Crystal  Case  Theory  Mixing energy relative to isostructural As₂Se₃ and As₂S₃ sheets [meV per atom]
As₄Se₃S₃  sheet  MACE-MPA-0 (machine-learned potential)  7.631